Computed values

Task: estimate the r²SCAN result for ScInGa2O6 [No. 164].
Answer: direction-averaged hole mass m_h (harmonic mean) 2.355 m0

Q: What does PBE+D3(BJ) give for P4O3S3 [C2] (remark: doubtful)?
A: The direction-averaged hole mass m_h (harmonic mean) is 1.157 m0.